DFT results

Task: estimate the RPBE result for a ζ-Ta4C3(10-17) slab.
Answer: DFT (RPBE) adsorption energy for O* -2.47 eV